We ran PBEsol on an adsorbed niobium cluster of 6 atoms on clean distorted cubic TaN(100) (most stable structure that is 3D or stands on the surface) (remark: a soft, vacancy-free slab, unlike the real crystal) and found that its shortest Nb-Nb bond length in the cluster is 2.47 angstrom, its min. distance to a surface nitrogen atom is 2.02 angstrom, its net Bader charge of the cluster is 1.53 e, its cluster net spin magnetic moment from Hirshfeld analysis is 0.0 Bohr magnetons and its E_adh (vs. isolated cluster at its as-adsorbed geometry, positive if bound) is 19.30 eV.

When a 4-atom niobium nucleus on clean TiN(111) (Ti-terminated) (most stable flat-lying geometry) is calculated with PBEsol (remark: includes a change of the slab's own moment; the slab's magnetism may be an artefact), the shortest Nb-Nb bond length in the cluster is 2.44 angstrom, the min. distance to a surface titanium atom is 2.63 angstrom, the net Bader charge of the cluster is -1.58 e, the cluster net spin magnetic moment from Hirshfeld analysis is 0.0 Bohr magnetons and the E_adh (vs. isolated cluster at its as-adsorbed geometry, positive if bound) is 13.29 eV.

When a cluster of 3 niobium atoms on the ruthenium (0001) surface with a quarter monolayer of oxygen ordered (2×2) in hcp hollow sites (putative ground state, reactive adsorption included) is calculated with r²SCAN+rVV10 (remark: it reacts with the surface, and a lower structure may well be missing; the slab's magnetism may be an artefact), the shortest Nb-Nb bond length in the cluster is 3.01 angstrom, the min. distance to a surface oxygen atom is 1.80 angstrom, the net Bader charge of the cluster is 5.48 e, the cluster net spin magnetic moment from Hirshfeld analysis is 0.0 Bohr magnetons and the E_adh (vs. isolated cluster at its as-adsorbed geometry, positive if bound) is 22.34 eV.